First-principles data

Li₂BrI in I-42d, No. 122 by HSE => calculated minimum direct energy gap 5.453 eV, direction-averaged hole mass m_h (harmonic mean) 1.425 m₀
ThOHCl in R-3m, No. 166, two-dimensional crystal, 2-layer-thick film by HISS => calculated minimum direct energy gap 6.273 eV
Sr2TiO3F2 in P4/nmm, (100) surface, 5.6 Å film by BEEF-vdW => calculated minimum direct energy gap 3.115 eV
LiCdPSe₄ in I-4, No. 82, (100)-oriented surface, film thickness 15.4 Å by DFT-LDA => calculated minimum direct energy gap 2.054 eV